G0W0@ωB97X-D3(BJ)//ωB97X-D3(BJ) predicts that gaseous Al(acac) (name: (acetylacetonato)aluminium) has a BE of occupied level 1 (levels counted from the highest, degeneracies grouped) of 7.3 eV. G0W0@ωB97X-D3(BJ)//ωB97X-D3(BJ) predicts that gaseous SiCl3(OMe) (name: trichloro(methoxy)silane) has a BE of occupied level 1 (levels counted from the highest, degeneracies grouped) of 11.8 eV, a BE of occupied level 2 (levels counted from the highest, degeneracies grouped) of 11.9 eV, a BE of occupied level 3 (levels counted from the highest, degeneracies grouped) of 12.2 eV, a BE of occupied level 4 (levels counted from the highest, degeneracies grouped) of 12.5 eV, a BE of occupied level 5 (levels counted from the highest, degeneracies grouped) of 12.6 eV and a BE of occupied level 6 (levels counted from the highest, degeneracies grouped) of 13.0 eV. G0W0@ωB97X-D3(BJ)//ωB97X-D3(BJ) gives gaseous Sn(CH2SiMe3)Cl3 (name: trichloro(trimethylsilylmethyl)tin) a BE of occupied level 1 (levels counted from the highest, degeneracies grouped) of 10.7 eV. G0W0@ωB97X-D3(BJ)//ωB97X-D3(BJ) gives gaseous Cr(CO)5 (name: pentacarbonylchromium) (remark: not checked against measurements) a BE of occupied level 1 (levels counted from the highest, degeneracies grouped) of 8.0 eV, a BE of occupied level 2 (levels counted from the highest, degeneracies grouped) of 8.2 eV, a BE of occupied level 3 (levels counted from the highest, degeneracies grouped) of 14.1 eV, a BE of occupied level 4 (levels counted from the highest, degeneracies grouped) of 14.1 eV, a BE of occupied level 5 (levels counted from the highest, degeneracies grouped) of 14.2 eV and a BE of occupied level 6 (levels counted from the highest, degeneracies grouped) of 14.7 eV. G0W0@ωB97X-D3(BJ)//ωB97X-D3(BJ) predicts that gaseous MoO2H2 (name: dihydridodioxomolybdenum) (remark: not checked against measurements) has a BE of occupied level 1 (levels counted from the highest, degeneracies grouped) of 12.0 eV, a BE of occupied level 2 (levels counted from the highest, degeneracies grouped) of 12.1 eV, a BE of occupied level 3 (levels counted from the highest, degeneracies grouped) of 12.8 eV, a BE of occupied level 4 (levels counted from the highest, degeneracies grouped) of 13.7 eV, a BE of occupied level 5 (levels counted from the highest, degeneracies grouped) of 14.2 eV and a BE of occupied level 6 (levels counted from the highest, degeneracies grouped) of 14.3 eV. G0W0@ωB97X-D3(BJ)//ωB97X-D3(BJ) predicts that gaseous YCl3(PH3) (name: trichloro(phosphine)yttrium) (remark: not checked against measurements) has a BE of occupied level 1 (levels counted from the highest, degeneracies grouped) of 11.2 eV, a BE of occupied level 2 (levels counted from the highest, degeneracies grouped) of 11.5 eV, a BE of occupied level 3 (levels counted from the highest, degeneracies grouped) of 12.0 eV, a BE of occupied level 4 (levels counted from the highest, degeneracies grouped) of 12.3 eV, a BE of occupied level 5 (levels counted from the highest, degeneracies grouped) of 12.8 eV and a BE of occupied level 6 (levels counted from the highest, degeneracies grouped) of 15.7 eV. G0W0@ωB97X-D3(BJ)//ωB97X-D3(BJ) gives gaseous RuCpMe(CO) (name: carbonyl(cyclopentadienyl)(methyl)ruthenium) (remark: not checked against measurements) a BE of occupied level 1 (levels counted from the highest, degeneracies grouped) of 7.8 eV, a BE of occupied level 2 (levels counted from the highest, degeneracies grouped) of 7.9 eV, a BE of occupied level 3 (levels counted from the highest, degeneracies grouped) of 8.3 eV, a BE of occupied level 4 (levels counted from the highest, degeneracies grouped) of 9.3 eV, a BE of occupied level 5 (levels counted from the highest, degeneracies grouped) of 10.2 eV and a BE of occupied level 6 (levels counted from the highest, degeneracies grouped) of 10.6 eV. G0W0@ωB97X-D3(BJ)//ωB97X-D3(BJ) predicts that gaseous MoBr(CO)4 (name: bromotetracarbonylmolybdenum) (remark: not checked against measurements) has a BE of occupied level 1 (levels counted from the highest, degeneracies grouped) of 8.2 eV, a BE of occupied level 2 (levels counted from the highest, degeneracies grouped) of 8.5 eV, a BE of occupied level 3 (levels counted from the highest, degeneracies grouped) of 8.6 eV, a BE of occupied level 4 (levels counted from the highest, degeneracies grouped) of 8.7 eV, a BE of occupied level 5 (levels counted from the highest, degeneracies grouped) of 8.9 eV and a BE of occupied level 6 (levels counted from the highest, degeneracies grouped) of 10.4 eV. G0W0@ωB97X-D3(BJ)//ωB97X-D3(BJ) predicts that gaseous InH3(SMe2) (name: (dimethyl sulfide)trihydridoindium) has a BE of occupied level 1 (levels counted from the highest, degeneracies grouped) of 9.8 eV. G0W0@ωB97X-D3(BJ)//ωB97X-D3(BJ) gives gaseous Sn(nBu)Cl3 (name: butyltrichlorotin) a BE of occupied level 1 (levels counted from the highest, degeneracies grouped) of 10.9 eV. G0W0@ωB97X-D3(BJ)//ωB97X-D3(BJ) predicts that gaseous Zn(vinyl)2 (name: divinylzinc) has a BE of occupied level 1 (levels counted from the highest, degeneracies grouped) of 9.8 eV. G0W0@ωB97X-D3(BJ)//ωB97X-D3(BJ) predicts that gaseous 4-CF3C6H4NH2 (name: 4-(trifluoromethyl)aniline) has a BE of occupied level 1 (levels counted from the highest, degeneracies grouped) of 8.4 eV, a BE of occupied level 2 (levels counted from the highest, degeneracies grouped) of 9.6 eV, a BE of occupied level 3 (levels counted from the highest, degeneracies grouped) of 11.6 eV, a BE of occupied level 4 (levels counted from the highest, degeneracies grouped) of 12.6 eV, a BE of occupied level 5 (levels counted from the highest, degeneracies grouped) of 13.0 eV and a BE of occupied level 6 (levels counted from the highest, degeneracies grouped) of 13.7 eV.